DFT results

Cu3Ag6Pd3Sn4 (Cm) by BLYP (remark: doubtful: it includes the strain energy of another functional's geometry) → Cu₃Ag₃Sn₂–Ag₃Pd₃Sn₂ mixing energy (Pmm2 endmembers as reference) -14.96 meV/atom